DFT results

At the DFT-PBEsol level, the (110) orthorhombic Fe4NiPt surface [Pmmm, No. 47] (8.3 Å film) (remark: doubtful) shows a total magnetic moment per atom of 2.0 Bohr magnetons per atom.
At the DFT-HSE06 level, the (010) orthorhombic ClMnS2Sb surface [Pnma, No. 62] (7.5 Å film) (remark: not the ground state) shows a total magnetic moment per atom of 1.0 Bohr magnetons per atom.